the reaction CHNH2* → CNH2* + H* on Ru(0001) by r²SCAN+rVV10//rev-vdW-DF2 (remark: not checked against measurements) => ΔrE for separately adsorbed species -0.74 eV